[rev-vdW-DF2] Ru(acac)3 adsorbed on W(110), with half a layer of O in threefold hollows (2×1), coverage 0.59 per nm², intact (remark: partly dissociated, with a bond stretched by over 18%): minimum O-W distance between adsorbate O and surface W = 2.14 Å